Computed values

| compound | functional | remark | ΔE_rxn (species adsorbed separately) [eV] |
|---|---|---|---|
| the reaction C2H4* + O* → CH2CH* + OH* on Ni(111) | rev-vdW-DF2 | not checked against measurements | 0.24 |